First-principles data

When Ti5CN4 in I4/m (on the lattice of Hf5CN4) is calculated with PBEsol, the density of electronic states g(E) within roughly 0.2 eV on either side of the Fermi level is 0.453 states/eV per atom.
We ran r2SCAN on barium disilicide (BaSi2) in P6/mmm (+1% uniaxial strain along [1-100]) and found that its density of electronic states g(E) within roughly 0.2 eV on either side of the Fermi level is 0.586 states/eV per atom.
We ran WC+SOC on RhCo in P-6m2 and found that its density of electronic states g(E) within roughly 0.2 eV on either side of the Fermi level is 1.223 states/eV per atom, its average electron speed at the Fermi level is 2.983 10⁵ m/s and its largest local spin magnetic moment μ_spin is 1.913 μB.
We ran LDA on IrCo3 in P-6m2 (-1% biaxial strain in the (0001) plane) and found that its density of electronic states g(E) within roughly 0.2 eV on either side of the Fermi level is 1.313 states/eV per atom, its average electron speed at the Fermi level is 2.622 10⁵ m/s, its spin polarization near the Fermi level is 5.98 % and its largest local spin magnetic moment μ_spin is 1.593 μB.
We ran PBE on Cu5NiSn2 in Pm (-0.8% uniaxial strain along [001]) and found that its density of electronic states g(E) within roughly 0.2 eV on either side of the Fermi level is 0.334 states/eV per atom.
When Cs4GaVAs4 in I222 (-2.4% biaxial strain in the (010) plane) is calculated with LDA, the density of electronic states g(E) within roughly 0.2 eV on either side of the Fermi level is 0.211 states/eV per atom and the largest local spin magnetic moment μ_spin is 0.059 μB.
We ran PW91 on Cr3GaO in Pm-3m and found that its density of electronic states g(E) within roughly 0.2 eV on either side of the Fermi level is 0.930 states/eV per atom.
When WTaS4 in P-6m2 is calculated with rev-vdW-DF2, the density of electronic states g(E) within roughly 0.2 eV on either side of the Fermi level is 0.393 states/eV per atom.